{"compound": "MoC", "space_group": "Cmcm", "system": "at 12 GPa", "method": "HSE06 hybrid DFT", "volume per atom [Å3/atom]": 10.3}